Computed values

Crystal & Symmetry & Functional & Cell volume per atom [Å3/atom] \\
\hline
Ba3CdNb2O9 & P-3m1 & r2SCAN & 14.6 \\